Simulation summary

## tetragonal Zr-Au-Ga compound Zr2AuGa (space group #139)
DFT-PBEsol results
second-order elastic constant C13: 117.6 GPa
second-order elastic constant C33: 204.1 GPa
second-order elastic constant C44: 81.72 GPa
Drude plasma energy ħω_p along the c axis: 4.133 eV
orientationally averaged ρλ figure of merit: 8.645 10⁻¹⁶ Ω m²
product of resistivity and electron mean free path in the ab plane: 7.058 10⁻¹⁶ Ω m²

## tetragonal Ta-In compound Ta3In (space group #123)
DFT-PBEsol results
second-order elastic constant C13: 126.9 GPa
second-order elastic constant C33: 215.9 GPa
second-order elastic constant C44: 103.5 GPa
Poisson's ratio (Hill): 0.296
longitudinal sound speed in the polycrystalline material: 4.306 km s⁻¹
S-wave velocity of the polycrystalline material: 2.316 km s⁻¹

## trigonal MgZn2P2 (magnesium zinc phosphide) (space group #164)
DFT-PBEsol results
second-order elastic constant C13: 36.39 GPa
second-order elastic constant C33: 141.8 GPa
second-order elastic constant C44: 31.25 GPa
Poisson's ratio (Hill): 0.271
longitudinal sound speed in the polycrystalline material: 5.676 km s⁻¹
S-wave velocity of the polycrystalline material: 3.181 km s⁻¹

## tetragonal AsCa2PRb2 (space group #99)
DFT-PBEsol results
second-order elastic constant C13: 16.65 GPa
second-order elastic constant C33: 38.50 GPa
second-order elastic constant C44: 7.00 GPa
Poisson's ratio (Hill): 0.285
longitudinal sound speed in the polycrystalline material: 3.650 km s⁻¹
S-wave velocity of the polycrystalline material: 2.001 km s⁻¹

## tetragonal W-Ag-Pt-Ni compound WAgPtNi (space group #119)
DFT-PBEsol results
second-order elastic constant C13: 219.2 GPa
second-order elastic constant C33: 337.9 GPa
second-order elastic constant C44: 116.3 GPa
orientationally averaged unscreened plasma frequency: 3.712 eV
in-plane Drude plasma frequency: 4.256 eV
Drude plasma energy ħω_p along the c axis: 2.258 eV

## tetragonal AsGeTa (space group #107)
DFT-HSE06 results
second-order elastic constant C13: 81.34 GPa
second-order elastic constant C33: 312.5 GPa
second-order elastic constant C44: 112.0 GPa
Poisson's ratio (Hill): 0.219
longitudinal sound speed in the polycrystalline material: 5.208 km s⁻¹
S-wave velocity of the polycrystalline material: 3.124 km s⁻¹

## hexagonal CaCdOS (space group #186)
DFT-PBEsol results
second-order elastic constant C13: 49.65 GPa
second-order elastic constant C33: 108.2 GPa
second-order elastic constant C44: 27.98 GPa
Poisson's ratio (Hill): 0.317
longitudinal sound speed in the polycrystalline material: 5.019 km s⁻¹
S-wave velocity of the polycrystalline material: 2.600 km s⁻¹

## FrBe2BO3F2 (space group R32)
DFT-PBEsol results
second-order elastic constant C13: 26.62 GPa
second-order elastic constant C33: 46.35 GPa
second-order elastic constant C44: 19.91 GPa
Poisson's ratio (Hill): 0.247
longitudinal sound speed in the polycrystalline material: 4.835 km s⁻¹
S-wave velocity of the polycrystalline material: 2.804 km s⁻¹

## rhombohedral As2BrCa4I (space group #166)
DFT (LDA) results
second-order elastic constant C13: 24.12 GPa
second-order elastic constant C33: 58.14 GPa
second-order elastic constant C44: 25.07 GPa
Poisson's ratio (Hill): 0.241
longitudinal sound speed in the polycrystalline material: 4.292 km s⁻¹
S-wave velocity of the polycrystalline material: 2.506 km s⁻¹

## CsCd4P2As (space group P4/mmm)
SG4 results
second-order elastic constant C13: 15.88 GPa
second-order elastic constant C33: 42.09 GPa
second-order elastic constant C44: 11.84 GPa
Poisson's ratio (Hill): 0.267
longitudinal sound speed in the polycrystalline material: 3.093 km s⁻¹
S-wave velocity of the polycrystalline material: 1.743 km s⁻¹

## MgB2GeO6 (space group R-3)
DFT-PBEsol results
second-order elastic constant C13: 72.75 GPa
second-order elastic constant C33: 223.1 GPa
second-order elastic constant C44: 72.18 GPa
Poisson's ratio (Hill): 0.243
longitudinal sound speed in the polycrystalline material: 8.509 km s⁻¹
S-wave velocity of the polycrystalline material: 4.958 km s⁻¹

## trigonal Ru-Ir compound RuIr2 (space group #164)
DFT-r2SCAN results
second-order elastic constant C13: 175.3 GPa
second-order elastic constant C33: 733.4 GPa
second-order elastic constant C44: 210.1 GPa
Poisson's ratio (Hill): 0.234
longitudinal sound speed in the polycrystalline material: 5.963 km s⁻¹
S-wave velocity of the polycrystalline material: 3.512 km s⁻¹

## Sr2AgO2I (space group R-3m)
DFT-PBEsol results
second-order elastic constant C13: 30.92 GPa
second-order elastic constant C33: 83.57 GPa
second-order elastic constant C44: 14.76 GPa
Poisson's ratio (Hill): 0.336
longitudinal sound speed in the polycrystalline material: 3.832 km s⁻¹
S-wave velocity of the polycrystalline material: 1.905 km s⁻¹

## ScHfN (space group P3m1)
DFT-PBEsol results
second-order elastic constant C13: 66.84 GPa
second-order elastic constant C33: 253.2 GPa
second-order elastic constant C44: 11.29 GPa
orientationally averaged unscreened plasma frequency: 3.193 eV
in-plane Drude plasma frequency: 3.498 eV
Drude plasma energy ħω_p along the c axis: 2.472 eV

## tetragonal Nb-Au-Ag compound NbAu2Ag (space group #123)
DFT-PBEsol results
second-order elastic constant C13: 148.0 GPa
second-order elastic constant C33: 209.8 GPa
second-order elastic constant C44: 74.61 GPa
orientationally averaged unscreened plasma frequency: 6.405 eV
in-plane Drude plasma frequency: 7.028 eV
Drude plasma energy ħω_p along the c axis: 4.929 eV

## NiCu2Al (space group P4/mmm)
DFT-PBEsol results
second-order elastic constant C13: 136.7 GPa
second-order elastic constant C33: 222.5 GPa
second-order elastic constant C44: 98.61 GPa
Poisson's ratio (Hill): 0.328

## MgRh2Al (space group P4/mmm)
HISS results
second-order elastic constant C13: 99.10 GPa
second-order elastic constant C33: 278.6 GPa
second-order elastic constant C44: 103.0 GPa
Poisson's ratio (Hill): 0.249
longitudinal sound speed in the polycrystalline material: 6.264 km s⁻¹
S-wave velocity of the polycrystalline material: 3.623 km s⁻¹

## tetragonal Cd3SeTe4Zn2 (space group #119)
DFT-PBEsol results
second-order elastic constant C13: 39.41 GPa
second-order elastic constant C33: 60.54 GPa
second-order elastic constant C44: 22.66 GPa
Poisson's ratio (Hill): 0.336
longitudinal sound speed in the polycrystalline material: 3.461 km s⁻¹
S-wave velocity of the polycrystalline material: 1.721 km s⁻¹

## rhombohedral Al3As2InSb2 (space group #160)
AM05 results
second-order elastic constant C13: 29.85 GPa
second-order elastic constant C33: 109.9 GPa
second-order elastic constant C44: 26.74 GPa
Poisson's ratio (Hill): 0.269
Vickers hardness (empirical model): 4.605 GPa
longitudinal sound speed in the polycrystalline material: 4.657 km s⁻¹

## RbAlO2 (space group I-42d)
DFT-PBEsol results
second-order elastic constant C13: 56.70 GPa
second-order elastic constant C33: 87.02 GPa
second-order elastic constant C44: 25.91 GPa
Poisson's ratio (Hill): 0.317
longitudinal sound speed in the polycrystalline material: 5.397 km s⁻¹
S-wave velocity of the polycrystalline material: 2.796 km s⁻¹

## Mg2HgZn2Se5 (space group R3m)
DFT-PBEsol results
second-order elastic constant C13: 36.84 GPa
second-order elastic constant C33: 93.17 GPa
second-order elastic constant C44: 14.11 GPa
Poisson's ratio (Hill): 0.352
longitudinal sound speed in the polycrystalline material: 3.875 km s⁻¹
S-wave velocity of the polycrystalline material: 1.852 km s⁻¹

## tetragonal Sr-Ca-Zn compound SrCa2Zn (space group #123)
DFT-HSE06 results
second-order elastic constant C13: 13.05 GPa
second-order elastic constant C33: 31.64 GPa
second-order elastic constant C44: 11.99 GPa
Poisson's ratio (Hill): 0.249
longitudinal sound speed in the polycrystalline material: 3.666 km s⁻¹
S-wave velocity of the polycrystalline material: 2.119 km s⁻¹

## Ba2LuO3Br (space group P4/nmm)
DFT-PBEsol results
second-order elastic constant C13: 34.18 GPa
second-order elastic constant C33: 76.98 GPa
second-order elastic constant C44: 28.16 GPa
Poisson's ratio (Hill): 0.263
longitudinal sound speed in the polycrystalline material: 4.006 km s⁻¹
S-wave velocity of the polycrystalline material: 2.272 km s⁻¹

## TiIr2Al (space group I4/mmm)
DFT (LDA) results
second-order elastic constant C13: 193.6 GPa
second-order elastic constant C33: 409.6 GPa
second-order elastic constant C44: 137.0 GPa
Poisson's ratio (Hill): 0.288
longitudinal sound speed in the polycrystalline material: 5.692 km s⁻¹
S-wave velocity of the polycrystalline material: 3.106 km s⁻¹